Calculated properties

HfVSe2Te2 [Pm], 2D form, 2-layer stack by PBE+D3(BJ) => mean nearest-neighbor separation 2.620 angstrom, thickness excluding van der Waals radii 9.777 angstrom, average layer-to-layer distance 6.332 angstrom